Calculated properties

According to LDA on r²SCAN+rVV10 geometries, a tetragonal PbTiO3(001) thin film (space group P4mm) with rhodium (001) top and bottom electrodes shorted together (16 cation planes thick, TiO2 bottom and PbO top terminations, fcc Rh coherently strained to the film, atomically sharp monodomain model, upward polarization (toward the top interface)) (remark: not checked against measurements) has an out-of-plane electric field in the film (negative if it opposes the polarization) of 0.0 MV/cm.

At the PBEsol on HSE06 geometries level, the sulfur–germanium complex (S(O)–Ge(Si)) in α-quartz SiO2 [P3_221, #154] (charge -1, spin 1/2, about C1 symmetry, nucleus: O with 1 Si at 1.59 Å and 1 Ge at 1.81 Å, 1.81 Å from the atom with the most spin) (remark: a lower, rearranged state exists) shows an isotropic ¹⁷O hyperfine coupling a of -40.6 MHz, an axial ¹⁷O hyperfine coupling b (A∥ = a + 2b) of -4.87 MHz, a quadrupole coupling eQVzz/h of ¹⁷O of -5.37 MHz and a net spin on the atom (in its Voronoi cell) of 0.032 electrons.

According to r²SCAN+rVV10, the band of the bend of GeH bonded to three Ge (one mode per cell) at the reacting site after the step SiH2Cl2(g) → SiHCl2* + H* (at the two atoms of one dimer (bare Ge and bare Ge)) on pristine Ge(001)(2×1) (A_cell = 2.6 nm²) (remark: not checked against measurements; the product may have lower forms) has an infrared intensity (per cell, field normal to the surface) of 0.3 km/mol.

According to LAK with a full core hole on r²SCAN geometries, an O atom (neighbours Ga at 1.85 Å (which has 4 O), Ga at 1.91 Å (4 O), In at 2.29 Å (5 O); 1.82 Å from the defect) at an O vacancy (charge +2; the missing O was bonded to 1 In, 2 Ga and 1 Zn; nearest metals Ga at 1.9 Å, Ga at 2.2 Å, Zn at 2.3 Å, In at 2.7 Å and Ga at 3.0 Å) in amorphous multicomponent oxide with In, Ga and Zn cations in a mole ratio of 2:3:1 (spectral broadening 1 eV, measured ZnO peak used as the energy calibration standard) (remark: such values missed their lab check; a learned potential made the glass) has an onset of the O K-edge absorption (where the cross-section reaches 0.25 Mb) of 532.09 eV, a centroid of the O K-edge absorption (over 528 to 548 eV) of 538.52 eV, a peak energy of the O K-edge absorption (1st of 4 peaks) of 533.4 eV, a peak energy of the O K-edge absorption (2nd of 4 peaks) of 537.0 eV, a peak energy of the O K-edge absorption (3rd of 4 peaks) of 540.1 eV and a peak energy of the O K-edge absorption (4th of 4 peaks) of 544.3 eV.

According to HSE06, the nitrogen–carbon complex (N(O)–C(O)) in monoclinic ZrO2 [P2_1/c, #14] (charge +2, spin 1/2, on the O site with 3 Zr at a mean 2.09 Å and the O site with 3 Zr at a mean 2.09 Å, about C1 symmetry, nucleus: Zr with 5 O at 2.06 to 2.18 Å, 1 N at 2.28 Å and 1 C at 2.29 Å, 2.29 Å from the atom with the most spin) (remark: hardly checked against measurements for such a metal; much of the isotropic part may be the PAW potential's error; the isotropic part is numerically unsure by about 3 MHz; the orbital term is left out, and may be large; the isotropic part lacks core polarization) has a principal ⁹¹Zr hyperfine value (smallest in size) of -6.84 MHz, a principal ⁹¹Zr hyperfine value (middle in size) of 35.7 MHz and a principal ⁹¹Zr hyperfine value (largest in size) of 50.4 MHz.

At the r²SCAN on r²SCAN+rVV10 geometries level, a surface O atom (bonded to Ga, and to Si of the adsorbate; level with the adsorbate-free surface's top heavy atom) beside the adsorbed product of the step O-H* + Si2Cl6 → O-Si(SiCl3)Cl2* + HCl (SiCl3 = trichlorosilyl) on GaAs(110) with one OH adsorbed at each top-layer Ga site and one H at each top-layer As site (θ = 0.74 nm⁻²) (remark: the surface is metastable, as it has a lower form; the product may have lower forms) shows a Bader charge of O (ground state) of -1.48 e and a Bader charge of O (with the core hole, counting its charge) of -0.87 e.

At the r²SCAN level, an O atom (bonded to 2 In and 1 Zn; 3.47 Å from the defect) at an O vacancy with one H 3.6 Å away (charge -1; as H on metal; the missing O was bonded to 2 In and 1 Zn; the metals nearest to the vacant site are In at 1.6 Å, In at 2.1 Å, In at 2.2 Å, Zn at 2.6 Å and Zn at 3.1 Å) in amorphous In-Ga-Zn oxide (In:Ga:Zn = 3:1:1) (remark: not checked against measurements; a learned potential made the glass; it may ionize in a larger cell; metals trap two of the electrons, and in HSE06 such forms are almost never as stable as charge +1; without the cell's charged background, about 0.2 eV higher per unit of positive charge; with the core hole its sign may differ) shows an initial-state O 1s binding-energy shift (relative to its element's mean in the defect-free film) of -0.27 eV and an initial-state O 1s binding-energy shift (relative to the same atom without the defect) of 0.17 eV.

At the DD-PBE0 on r²SCAN geometries level, an Ni-atom interstitial in amorphous SiCN:H film material with hydrogen concentration of 21 at.% (midgap Fermi level) (remark: not checked against measurements; the glass is a bond-switching model; the guest binds to a flaw of the glass in some cells) shows a most stable charge state of 0.00 e.

According to r²SCAN, an In atom (bonded to 6 O at 2.08 to 2.35 Å) in amorphous In-Zn oxide (In:Zn = 2:1) (defect-free, quenched sample 8) (remark: such values missed their lab check, which had only other elements; a learned potential made the glass) has a quadrupole coupling C_Q of ¹¹⁵In of -89 MHz and a field-gradient asymmetry η of 0.34.

At the r²SCAN+rVV10 level, a gain peak (mostly the symmetric P-H stretch of PH2 bonded to P) in the infrared difference spectrum (after less before, reacting groups only, field normal to the surface, 20 cm-1 line width) of the step PH3(g) + H* → PH2* + H2(g) (at a surface P atom; with one H on each dimer) on 2×2 In0.5Ga0.5P(001) surface under H coverage (A_cell = 1.3 nm²) (remark: not checked against measurements; the product may have lower forms) shows an infrared intensity gained (per cell, as that of one line of the same height) of 8.4 km/mol.

According to HSE06 on r²SCAN geometries, the recoil ejection of Ge from the surface of bare Si0.5Ge0.5(100), with buckled dimers (p(2×2)) (kick along the outward normal to the Ge atom, which has 3 Ge-Ge and 1 Ge-Si bonds to the surface and lies 1.50 Å below the highest atom, 1.22 nm² cell at 0 K) (remark: not checked against measurements) has a frozen-atom removal energy (to take neutral Ge far away with every atom frozen) of 6.87 eV.

At the binary-encounter-Bethe (BEB) theory on G0W0 levels//ωB97X-D3(BJ) level, gaseous SnClI3 (name: chlorotriiodotin) (remark: not checked against measurements) shows a total electron-impact ionization cross section at 100 eV of 20.8 Å², a total electron-impact ionization cross section at 200 eV of 15.1 Å², a total electron-impact ionization cross section at 500 eV of 8.23 Å² and a total electron-impact ionization cross section at 1000 eV of 4.84 Å².

At the LC-ωPBE-D3(BJ)/SMD//B3LYP-D4 level, the combined attack of H3PO4 and H3O⁺ on a Si(OSiH3)(OH)2-OH cluster representing SiO2 with Si–O bond rupture in aqueous medium (3 further explicit H2O molecules, [etchant] 1 M, preassociated, second alternative path, associative pathway) (remark: this method missed its lab check) shows a Gibbs energy barrier at 25 °C (largest rise from the reactants or any minimum reached first) of 67.9 kJ/mol.

At the r²SCAN level, B on N's site next to a vacancy of N in h-BN [P63/mmc] (at the measured lattice, charge +1) (remark: leaves out electrons in basins with no nucleus) shows a Bader charge of B (one atom 2.5 Å from the defect's centre) of 1.49 e, a Bader charge of B (one atom 2.7 Å from the defect's centre) of 1.44 e, a Bader charge of B (one atom 3.2 Å from the defect's centre) of 2.22 e, a Bader charge of N (one atom 3.2 Å from the defect's centre) of -2.22 e, a Bader charge of N (one atom 3.3 Å from the defect's centre) of -2.22 e and a Bader charge of N (mean over 2 atoms 3.4 Å from the defect's centre) of -2.21 e.

According to TASK, a Ge monovacancy in the vicinity of the Si0.5Ge0.5(001)/SiO2 interface with Si0.5Ge0.5 epitaxially strained to Si (in the Si0.5Ge0.5, 4.9 Å away from interface 2, site bonded to 2 germanium and 2 silicon atoms) (remark: one site in one model; one charge is only metastable; not converged with the cell's size; the same calculation in HSE06 missed its lab check) has a transition level above valence band of Si0.5Ge0.5 (+1/0) of -0.38 eV.

According to r²SCAN, NiSi [Pnma, #62] (MnP type, b < a < c, under hydrostatic tension) has a triaxial modulus 3B (three times the bulk modulus) of 534 GPa.

According to PBEsol, polar orthorhombic (Pca21) Hf0.5Zr0.5O2 with Sc on 6.25% of the cation sites and H on 3.12% of the anion sites (stress-free, one quasi-random Hf15Zr15Sc2O62H2 cell, single domain, axis 1 the long one and 3 along the polarization as counted from fluorite) (remark: not checked against measurements) has an elastic constant C44 of 82 GPa, an elastic constant C55 of 85 GPa and an elastic constant C66 of 120 GPa.

According to PBEsol, wurtzite GaN with Li on 4.17% of the cation sites and P on 4.17% of the cation sites (stress-free, one quasi-random Ga44Li2P2N48 cell, uniform polarization reversal through the layered hexagonal structure) (remark: the same calculation in r2SCAN+rVV10 missed its lab check; real films switch at far lower fields) has an intrinsic coercive field from the path's steepest slope (forward) of 37.2 MV/cm and an intrinsic coercive field from the path's steepest slope (backward) of 39.5 MV/cm.

At the transition-state theory on ωB97M-V//r²SCAN+rVV10 level, the ligand transfer F* + AlH(CH3)2 → H* + AlF(CH3)2, which hands H to a top Al atom (originally bonded to 2 O and 2 F) on (0001) surface of fluorinated α-Al2O3, 10.2 F atoms/nm² (A = 1.37 nm² per surface cell) (remark: r2SCAN+rVV10 missed its lab check on barriers; a higher saddle may lie on the way; a lower path may exist; the products lie above the transition state; the saddle may be that of another motion; the starting site has a lower form) shows a log10 of the rate constant of crossing the barrier in s⁻¹ (from the adsorbed state, 150 °C) of 10.3, a log10 of the rate constant of crossing the barrier in s⁻¹ (from the adsorbed state, 250 °C) of 10.6 and a log10 of the rate constant of crossing the barrier in s⁻¹ (from the adsorbed state, 350 °C) of 10.8.

According to harmonic transition-state theory on rev-vdW-DF2, O-O bond scission in adsorbed O2 to give 2 O* on Rh(111) precovered by 6.0 P nm⁻² (lateral cell area: 1.01 nm²) (remark: this method missed its lab check on clean surfaces' barriers; no saddle, as the path falls straight to the products; may be too fast, as any rise to the separated fragments isn't counted; a reactant or product has no intact minimum) has a log10 of the backward rate constant in s⁻¹ (300 °C, per site at unit coverages) of -18.5.

According to HSE06 on r²SCAN+rVV10 geometries, antipolar o-HfO2 (Pbca) with 18.8% Tb cation substitution compensated by 4.69% vacancies on the O sublattice (cell and ions relaxed to zero stress, single Hf26Tb6O61 SQS cell) (remark: not checked against measurements; the polar phase is strongly distorted; a more distorted form of the stress-free antipolar phase is lower) has an energy relative to the polar Pca21 phase of 35.8 meV per formula unit.

According to PBEsol ΔSCF on r²SCAN+rVV10 geometries, an F atom (bonded to C, and to Hf of the surface) of intact adsorbed CF4 on fluorinated (001)-oriented m-HfO2 slab with 7.6 bridge-bonded F atoms per nm² (θ = 0.95 nm⁻²) (remark: not checked against measurements; one of several forms of this termination; the surface is metastable, as it has a lower form) has a core-level F 1s binding-energy shift (relative to F bonded to C in gaseous CF4) of -0.64 eV.

At the DD-RSH-CAM level, interstitial K in rutile GeO2 [P42/mnm] (remark: a lower state may be missing; this method missed its lab check) shows a highest stable charge of 1 e and a lowest stable charge of 0.00 e.

According to r²SCAN+rVV10, substitutional Co on the Mo site next to Te vacancy in freestanding 2H-MoTe2 monolayer (remark: such values missed their lab check) has a transition level above valence band (0/-1) of 0.69 eV, a transition level below conduction band (0/-1) of 0.48 eV, a transition level relative to the vacuum level (0/-1) of -4.39 eV, a transition level above valence band (-1/-2) of 1.33 eV, a transition level below conduction band (-1/-2) of -0.16 eV and a transition level relative to the vacuum level (-1/-2) of -3.74 eV.